Computed values

When the neutral Co vacancy in Co2 Ni1 Si6 in C2/m (36-atom supercell, referenced to the pure elements) is calculated with DFT (PBEsol), the formation energy E_f is 2.75 eV.